Computed values

At the revPBE level, the (100) surface of lanthanum antimonide La₂Sb (I4/mmm, No. 139) (9.3 Å thick film) (remark: doubtful: it includes the strain energy of another functional's geometry) shows a surface energy of 0.80 J/m2.

According to optB88-vdW, the (100) surface of scandium vanadium silicide ScVSi₂ (Pmn2₁, No. 31) (7.2 Å thick film) (remark: doubtful: it includes the strain energy of another functional's geometry) has a surface energy of 1.80 J/m2.